Calculations on rhombohedral PbSiCSn (R3m) (pressure: 4.5 GPa) with rev-vdW-DF2 yield a volume of 19.6 Å³/atom.
With DFT (LDA), we obtain for orthorhombic ordered Si₀.₅Ge₀.₂₅Sn₀.₂₅ (Pmm2) (biaxially strained by +2% in the (001) plane) a lowest ω_opt(Γ) (< 0 if imaginary) of 78.60 cm-1.
With DFT-PBE, we obtain for cubic Ni₂AgSn (Fm-3m) a volume of 14.8 Å³/atom.
With DFT-PBEsol, we obtain for trigonal CuCo₂MnGe₂ (P-3m1) (applied [1-100]–[0001] shear of +2.25%) a ⟨dNN⟩ of 2.404 angstrom, a shortest bond length from Co to its first coordination sphere of 2.324 angstrom and a maximum first-shell bond length around cobalt of 2.692 angstrom.
Calculations on hexagonal NbWSe₄ (P-6m2) (biaxially strained by +3.6% in the (0001) plane) with PBE+D3(BJ) yield a lattice strain Δd/d0 of the (0001) planes of -1.276 %.
Calculations on orthorhombic ordered Hf₀.₅Zr₀.₅Se₂ (Cmmm) (pressure: 4 GPa) with DFT-PBEsol yield an electronic density of states near the Fermi level (within about 0.2 eV) of 0.091 states/eV per atom.
With DFT-PBEsol, we obtain for orthorhombic InGaNAs (Pmm2) (biaxially strained by -2% in the (100) plane) a volume of 18.3 Å³/atom.
With DFT-HSE06, we obtain for tetragonal ScGaAs₂O₈ (P-4) (using the ScGaP₂O₈ cell parameters) a computed E_gap of 5.83 eV.
Calculations on rhombohedral Co₃Cu₄ (R-3m) (biaxially strained by +3% in the (0001) plane) with DFT (LDA) yield an electronic density of states near the Fermi level (within about 0.2 eV) of 1.050 states/eV per atom, a DOS spin polarization near EF of -64.30 % and a maximum spin magnetic moment on a single atom of 1.455 Bohr magnetons.
Calculations on tetragonal CsTlGe₂Cl₆ (P4/mmm) with DFT-r2SCAN yield a computed E_gap of 0.72 eV.
With DFT-PBE, we obtain for CdZnSn2O6 (R3) (-2.4% biaxial strain in the (0001) plane, other dimensions held) an electron effective mass of 0.19 mₑ.
Calculations on rhombohedral ordered Sc₀.₇₅In₀.₂₅N (R-3m) (biaxially strained by -1% in the (0001) plane) with DFT-PBEsol yield a lattice strain Δd/d0 of the (0001) planes of 0.515 %.
When unstrained FeBr2 (hexagonal, P-3m1) is measured, the ordered moment is 4.4 μB (for Fe, neutron diffraction). With DFT-HSE06, we obtain for CdI2-type FeBr₂ (+2% uniaxial strain parallel to [11-20]) a maximum spin magnetic moment on a single atom of 3.630 Bohr magnetons.
Calculations on AuCu3-type YSn₃ (Pm-3m) (-3.6% [111] uniaxial strain, lateral dimensions fixed) with optB88-vdW yield a lowest ω_opt(Γ) (< 0 if imaginary) of 70.68 cm-1.
With MACE-MPA-0 (machine-learned potential), we obtain for In2GaAlO6 (R3) (remark: without LO-TO splitting) a highest optical phonon frequency at Γ of 628 cm-1.
Calculations on TaSiC2 (P-4m2) (on the lattice of VSiC2) with DFT-PBE yield a D(EF) of 0.489 states/eV per atom and a ⟨vF⟩ of 4.392 10⁵ m/s.